{"formula": "low cristobalite (silicon dioxide)", "case": "(001) surface plane, thickness t = 7.0 Å", "xc": "HSE06@PBE", "E_vac − E_VBM [eV]": 9.45, "lab value": "SiO2 (amorphous): ionisation energy 9.4 eV"}
{"formula": "Zn3S2Se", "sg": "Imm2", "case": "(100) surface plane, thickness t = 7.7 Å", "xc": "GGA-PBEsol", "E_vac − E_VBM [eV]": 5.93}